Calculated properties

## Li2Ag3 in I4/mmm, +2.4% biaxial strain in the (001) plane
MACE-MPA-0 (machine-learned potential) results
volume: 16.9 Å³/atom

## monoclinic GeSn4C in Cm
PET-MAD-S 1.6 (machine-learned potential) results
volume: 25.6 Å³/atom

## orthorhombic RuFe intermetallic in Cmmm
DFT (PBEsol) results
volume: 12.6 Å³/atom

## monoclinic Ge2Sn5C5 in Cm
DFT (PBE) results
volume: 18.9 Å³/atom

## monoclinic SnGe6Si in Cm
DFT-LDA results
volume: 23.6 Å³/atom

## hexagonal Pb2RbPBr2 in P-6m2
DFT (PBEsol) results
volume: 31.3 Å³/atom

## rhombohedral bismuth antimonide (Bi7Sb) in R3m, under uniaxial strain of +1% in the [0001] direction
r2SCAN meta-GGA results
volume: 36.3 Å³/atom

## HfTa3Si4 in Pmm2
PET-MAD-S 1.6 (machine-learned potential) results
remark: doubtful: it relaxed to a cell whose proportions differ from the given one's by over 8%
volume: 16.4 Å³/atom